Relaxed structures from a DFT study of these cases:
- interstitial Cl in HfSi2 (Cmcm)
- off-center Cl on Hf's site in HfSi2 (Cmcm)
- Cl on Si's site in HfSi2 (Cmcm)
- Cl on Si's site near Si on Hf's site in HfSi2 (Cmcm)

They can include metastable forms and reference structures, such as a clean host or a free molecule. Learned potentials proposed many of the starting structures, and made any amorphous part.

A periodic cell (ClHf71Si144), relaxed in r2SCAN:
216
Lattice="-10.9708 0 10.9216 -10.9708 0 -10.9216 0 -14.5954 10.9216" pbc="T T T"
Hf -10.974 -1.54 -8.188
Si -10.97 -3.651 -6.371
Si -12.802 -0.775 -6.373
Si -9.139 -0.769 -6.378
Si -10.969 -6.513 -4.552
Si -12.8 -3.641 -4.553
Si -9.138 -3.643 -4.554
Hf -14.631 -1.54 -4.553
Hf -10.97 -1.541 -4.554
Hf -7.321 -1.554 -4.547
Si -10.961 -8.062 -2.729
Hf -9.14 -5.755 -2.733
Hf -12.799 -5.747 -2.733
Si -14.629 -3.651 -2.734
Si -10.97 -3.653 -2.735
Si -7.317 -3.663 -2.733
Si -16.462 -0.768 -2.732
Si -12.8 -0.774 -2.734
Si -9.142 -0.781 -2.732
Si -5.472 -0.807 -2.739
Si -10.961 -10.926 -0.905
Hf -12.787 -8.785 -0.891
Hf -9.132 -8.827 -0.903
Si -14.633 -6.497 -0.908
Si -10.962 -6.51 -0.909
Si -7.313 -6.517 -0.909
Si -5.495 -3.659 -0.912
Si -16.46 -3.642 -0.912
Si -12.8 -3.645 -0.914
Si -9.14 -3.648 -0.911
Hf -7.33 -1.561 -0.916
Hf -3.656 -1.593 -0.883
Hf -18.282 -1.54 -0.909
Hf -14.63 -1.543 -0.917
Hf -10.973 -1.546 -0.917
Hf -10.998 -13.056 0.865
Si -9.143 -10.951 0.909
Si -12.78 -10.932 0.925
Si -10.957 -8.064 0.918
Si -7.312 -8.068 0.911
Si -14.631 -8.049 0.919
Hf -12.797 -5.757 0.904
Hf -9.139 -5.755 0.912
Hf -5.488 -5.758 0.914
Hf -16.461 -5.748 0.911
Si -14.63 -3.655 0.906
Si -10.969 -3.661 0.903
Si -7.313 -3.656 0.909
Si -3.656 -3.665 0.913
Si -18.285 -3.649 0.915
Si -20.109 -0.774 0.924
Si -16.456 -0.772 0.907
Si -12.802 -0.788 0.896
Si -9.141 -0.781 0.906
Si -5.496 -0.755 0.896
Si -1.818 -0.742 0.891
Si -12.799 -13.829 2.718
Si -9.142 -13.8 2.728
Si -14.626 -10.932 2.736
Si -10.963 -10.946 2.731
Si -7.309 -10.944 2.736
Hf -16.46 -8.836 2.736
Hf -12.795 -8.835 2.737
Hf -9.138 -8.846 2.732
Hf -5.491 -8.829 2.722
Si -18.285 -6.511 2.734
Si -14.628 -6.51 2.735
Si -10.968 -6.519 2.732
Si -7.314 -6.521 2.732
Si -3.662 -6.516 2.733
Si -12.802 -3.662 2.721
Si -9.137 -3.651 2.729
Si -20.109 -3.641 2.734
Si -16.46 -3.647 2.735
Si -5.485 -3.644 2.73
Si -1.829 -3.644 2.73
Hf -14.634 -1.56 2.721
Hf -10.972 -1.567 2.714
Hf -18.278 -1.536 2.737
Hf -7.312 -1.543 2.73
Hf -3.655 -1.537 2.721
Hf -14.627 -13.051 4.542
Hf -10.971 -13.053 4.549
Si -5.487 -10.941 4.54
Si -10.967 -8.077 4.55
Si -3.661 -8.071 4.549
Hf -12.797 -5.772 4.547
Hf -9.141 -5.76 4.549
Si -10.976 -3.67 4.544
Si -3.658 -3.649 4.548
Si -12.802 -0.923 4.524
Si -9.149 -0.789 4.544
Si -5.489 -0.769 4.547
Hf -7.281 -13.059 4.571
Si -16.459 -10.95 4.551
Si -12.798 -10.95 4.551
Si -9.136 -10.957 4.55
Si -18.281 -8.065 4.551
Si -14.628 -8.073 4.55
Si -7.315 -8.074 4.55
Hf -16.458 -5.762 4.55
Hf -20.111 -5.749 4.552
Hf -5.487 -5.749 4.552
Hf -1.829 -5.748 4.552
Si -18.279 -3.65 4.554
Si -14.626 -3.668 4.552
Si -7.316 -3.654 4.55
Si -16.455 -0.718 4.59
Si -16.463 -13.817 6.369
Si -12.8 -13.822 6.369
Si -9.127 -13.828 6.369
Si -18.285 -10.937 6.371
Si -14.626 -10.944 6.371
Si -10.971 -10.945 6.371
Si -7.318 -10.943 6.366
Si -3.677 -10.899 6.366
Hf -20.102 -8.818 6.37
Hf -16.455 -8.843 6.372
Hf -12.798 -8.844 6.372
Hf -9.145 -8.842 6.369
Hf -5.487 -8.825 6.373
Hf -1.834 -8.81 6.378
Si -18.283 -6.516 6.372
Si -14.627 -6.527 6.372
Si -10.969 -6.53 6.371
Si -7.315 -6.519 6.369
Si -3.661 -6.51 6.37
Si -16.45 -3.652 6.373
Si -12.796 -3.688 6.373
Si -9.149 -3.651 6.371
Si -5.49 -3.641 6.37
Hf -14.629 -1.611 6.365
Hf -10.96 -1.603 6.375
Hf -7.319 -1.543 6.368
Si -5.29 -13.76 6.48
Hf -14.627 -13.053 8.193
Hf -10.964 -13.055 8.191
Hf -7.313 -13.057 8.184
Hf -18.306 -13.049 8.188
Si -16.459 -10.953 8.192
Si -12.798 -10.953 8.193
Si -9.136 -10.951 8.19
Si -20.112 -10.932 8.201
Si -5.549 -10.887 8.21
Si -1.805 -10.863 8.233
Si -18.279 -8.067 8.194
Si -14.627 -8.077 8.194
Si -10.969 -8.077 8.194
Si -7.324 -8.064 8.191
Si -3.664 -8.052 8.201
Hf -16.455 -5.767 8.192
Hf -12.797 -5.78 8.196
Hf -9.141 -5.763 8.19
Hf -5.49 -5.746 8.19
Si -14.621 -3.682 8.198
Si -10.97 -3.677 8.201
Si -7.318 -3.652 8.19
Si -12.794 -0.961 8.226
Si -9.146 -0.795 8.192
Si -3.699 -12.478 8.497
Si -1.947 -13.87 9.863
Si -5.391 -13.848 9.937
Si -20.119 -13.843 10.011
Si -16.455 -13.816 10.014
Si -12.798 -13.828 10.016
Si -9.137 -13.828 10.013
Si -18.282 -10.941 10.014
Si -14.625 -10.945 10.017
Si -10.971 -10.946 10.016
Si -7.321 -10.938 10.015
Hf -16.456 -8.844 10.012
Hf -12.798 -8.843 10.012
Hf -9.144 -8.84 10.014
Hf -5.507 -8.794 10.029
Si -14.627 -6.522 10.013
Si -10.968 -6.521 10.013
Si -7.319 -6.51 10.014
Si -12.79 -3.672 10.022
Si -9.137 -3.65 10.016
Hf -10.955 -1.579 10.028
Si -3.656 -10.783 10.148
Hf -18.284 -13.054 11.83
Hf -7.291 -13.058 11.806
Hf -3.649 -13.036 11.81
Si -9.141 -10.951 11.833
Si -16.456 -10.949 11.831
Si -12.796 -10.947 11.836
Si -5.502 -10.936 11.845
Si -14.631 -8.068 11.83
Si -10.965 -8.067 11.831
Si -7.323 -8.06 11.839
Hf -12.797 -5.767 11.842
Hf -9.14 -5.752 11.837
Si -10.968 -3.66 11.842
Hf -14.617 -13.052 11.86
Hf -10.973 -13.056 11.854
Si -9.135 -13.833 13.646
Si -5.486 -13.821 13.642
Hf -12.797 -8.813 13.639
Hf -9.137 -8.829 13.65
Si -12.792 -13.901 13.691
Si -16.452 -13.834 13.657
Si -14.631 -10.922 13.652
Si -10.964 -10.926 13.651
Si -7.32 -10.942 13.654
Si -10.966 -6.515 13.655
Si -12.792 -10.872 15.439
Hf -14.599 -12.994 15.457
Hf -10.982 -13 15.473
Hf -7.329 -13.05 15.473
Si -9.142 -10.935 15.464
Si -10.967 -8.066 15.472
Si -9.179 -13.837 17.292
Cl -12.762 -13.34 17.293
Si -10.934 -10.872 17.289
Hf -10.96 -12.997 19.116

A periodic cell (ClHf71Si144), relaxed in r2SCAN:
216
Lattice="-10.9708 0 10.9216 -10.9708 0 -10.9216 0 -14.5954 10.9216" pbc="T T T"
Hf -10.976 -1.545 -8.196
Si -10.972 -3.652 -6.375
Si -12.805 -0.775 -6.377
Si -9.151 -0.78 -6.384
Si -10.962 -6.52 -4.551
Si -12.801 -3.65 -4.552
Si -9.145 -3.645 -4.552
Hf -14.628 -1.549 -4.552
Hf -10.981 -1.549 -4.553
Hf -7.335 -1.559 -4.548
Si -5.476 -0.769 -2.751
Si -10.963 -8.071 -2.733
Hf -12.798 -5.762 -2.73
Hf -9.147 -5.757 -2.731
Si -14.628 -3.659 -2.73
Si -10.973 -3.654 -2.73
Si -7.323 -3.66 -2.735
Si -16.452 -0.776 -2.731
Si -12.803 -0.776 -2.731
Si -9.157 -0.79 -2.729
Si -10.948 -10.947 -0.899
Hf -12.778 -8.804 -0.889
Hf -9.132 -8.834 -0.905
Si -14.628 -6.507 -0.902
Si -10.964 -6.517 -0.906
Si -7.317 -6.52 -0.912
Si -5.494 -3.652 -0.916
Si -16.455 -3.65 -0.91
Si -12.8 -3.65 -0.91
Si -9.146 -3.646 -0.907
Hf -18.277 -1.55 -0.907
Hf -10.979 -1.55 -0.907
Hf -7.326 -1.561 -0.918
Hf -3.657 -1.586 -0.896
Hf -14.628 -1.549 -0.907
Hf -10.981 -13.059 0.902
Si -9.146 -10.953 0.904
Si -12.767 -10.932 0.95
Si -10.961 -8.064 0.918
Si -7.317 -8.069 0.909
Si -14.628 -8.049 0.924
Hf -16.461 -5.752 0.915
Hf -12.795 -5.752 0.915
Hf -9.142 -5.752 0.913
Hf -5.492 -5.76 0.908
Si -18.282 -3.651 0.917
Si -10.973 -3.651 0.917
Si -7.313 -3.653 0.906
Si -3.657 -3.658 0.894
Si -14.628 -3.647 0.924
Si -20.11 -0.783 0.916
Si -16.451 -0.779 0.916
Si -12.804 -0.779 0.916
Si -9.145 -0.783 0.916
Si -5.486 -0.756 0.886
Si -1.828 -0.756 0.886
Si -12.803 -13.827 2.72
Si -9.147 -13.812 2.728
Si -7.348 -10.952 2.704
Si -14.628 -10.929 2.749
Si -10.963 -10.942 2.743
Hf -16.461 -8.828 2.744
Hf -12.794 -8.828 2.744
Hf -9.148 -8.839 2.73
Hf -5.492 -8.829 2.718
Si -18.286 -6.515 2.737
Si -14.628 -6.503 2.74
Si -10.969 -6.515 2.737
Si -7.317 -6.519 2.729
Si -3.657 -6.507 2.72
Si -20.113 -3.643 2.731
Si -16.453 -3.641 2.739
Si -12.802 -3.641 2.739
Si -9.142 -3.643 2.731
Si -5.483 -3.646 2.725
Si -1.83 -3.646 2.725
Hf -18.278 -1.543 2.736
Hf -14.628 -1.541 2.747
Hf -10.977 -1.543 2.736
Hf -7.308 -1.545 2.725
Hf -3.657 -1.541 2.716
Si -5.633 -10.952 4.409
Hf -14.628 -13.053 4.54
Hf -10.98 -13.059 4.549
Si -3.657 -8.041 4.54
Hf -20.117 -5.752 4.55
Hf -9.138 -5.752 4.55
Hf -5.487 -5.755 4.549
Hf -1.827 -5.755 4.549
Si -7.312 -3.652 4.546
Si -3.657 -3.655 4.543
Si -9.134 -0.78 4.538
Si -5.48 -0.775 4.545
Hf -7.32 -13.073 4.561
Si -9.153 -10.956 4.553
Si -16.453 -10.949 4.556
Si -12.803 -10.949 4.556
Si -18.289 -8.069 4.556
Si -14.628 -8.064 4.555
Si -10.967 -8.069 4.556
Si -7.317 -8.069 4.551
Hf -16.459 -5.753 4.554
Hf -12.796 -5.753 4.554
Si -14.628 -3.651 4.561
Si -18.285 -3.649 4.555
Si -10.97 -3.649 4.555
Si -16.461 -0.705 4.592
Si -12.794 -0.705 4.592
Cl -3.657 -10.75 6.265
Si -16.451 -13.826 6.369
Si -12.805 -13.826 6.369
Si -9.153 -13.844 6.367
Si -7.293 -10.957 6.375
Si -18.28 -10.946 6.372
Si -14.628 -10.942 6.373
Si -10.975 -10.946 6.372
Hf -5.533 -8.852 6.37
Hf -1.781 -8.852 6.37
Hf -20.116 -8.847 6.37
Hf -16.458 -8.84 6.373
Hf -12.798 -8.84 6.373
Hf -9.14 -8.847 6.37
Si -18.288 -6.523 6.372
Si -14.628 -6.516 6.373
Si -10.968 -6.523 6.372
Si -7.322 -6.52 6.37
Si -3.657 -6.523 6.372
Si -16.463 -3.647 6.375
Si -12.792 -3.647 6.375
Si -9.14 -3.645 6.369
Si -5.484 -3.65 6.37
Hf -14.628 -1.562 6.359
Hf -10.95 -1.559 6.374
Hf -7.304 -1.549 6.369
Si -5.348 -13.749 6.46
Hf -18.283 -13.058 8.192
Hf -14.628 -13.055 8.192
Hf -10.972 -13.058 8.192
Hf -7.358 -13.073 8.185
Si -20.101 -10.95 8.193
Si -16.453 -10.952 8.189
Si -12.803 -10.952 8.189
Si -9.154 -10.95 8.193
Si -18.287 -8.071 8.189
Si -14.628 -8.068 8.191
Si -10.968 -8.071 8.189
Si -7.322 -8.071 8.189
Si -3.657 -8.063 8.197
Hf -16.458 -5.761 8.191
Hf -12.797 -5.761 8.191
Hf -9.138 -5.757 8.191
Hf -5.487 -5.762 8.191
Si -14.628 -3.666 8.189
Si -10.962 -3.66 8.186
Si -7.312 -3.654 8.191
Si -12.809 -0.769 8.17
Si -9.128 -0.79 8.193
Si -5.614 -10.956 8.311
Si -1.699 -10.956 8.311
Si -3.657 -12.561 8.723
Si -5.432 -13.83 9.944
Si -1.882 -13.83 9.944
Si -20.111 -13.839 10.013
Si -16.45 -13.825 10.014
Si -12.805 -13.825 10.014
Si -9.145 -13.839 10.013
Si -18.283 -10.943 10.008
Si -14.628 -10.94 10.009
Si -10.972 -10.943 10.008
Si -7.336 -10.947 10.022
Hf -16.457 -8.838 10.009
Hf -12.798 -8.838 10.009
Hf -9.153 -8.834 10.017
Hf -5.507 -8.804 10.033
Si -14.628 -6.516 10.009
Si -10.968 -6.52 10.009
Si -7.321 -6.517 10.016
Si -12.791 -3.652 10.006
Si -9.139 -3.646 10.015
Hf -10.958 -1.561 10.004
Si -3.657 -10.76 10.194
Hf -18.288 -13.059 11.819
Hf -10.967 -13.059 11.819
Hf -7.304 -13.059 11.824
Hf -14.628 -13.049 11.84
Hf -3.657 -13.02 11.803
Si -16.459 -10.951 11.819
Si -12.796 -10.951 11.819
Si -9.138 -10.953 11.826
Si -14.628 -8.066 11.827
Si -10.968 -8.069 11.831
Si -7.324 -8.064 11.84
Hf -12.793 -5.76 11.83
Hf -9.143 -5.752 11.835
Si -10.971 -3.653 11.828
Si -5.518 -10.932 11.871
Si -9.138 -13.812 13.65
Si -5.481 -13.827 13.641
Si -10.937 -10.952 13.625
Hf -12.793 -8.829 13.64
Si -16.462 -13.822 13.655
Si -12.794 -13.822 13.655
Si -14.628 -10.924 13.664
Si -7.322 -10.942 13.664
Hf -9.137 -8.839 13.652
Si -10.968 -6.519 13.651
Si -12.651 -10.952 15.33
Hf -14.628 -13.018 15.431
Hf -10.965 -13.073 15.483
Hf -7.305 -13.059 15.471
Si -9.132 -10.956 15.475
Si -10.967 -8.069 15.473
Si -9.132 -13.844 17.288
Si -10.991 -10.957 17.297
Si -12.937 -13.749 17.382
Hf -10.926 -13.073 19.106
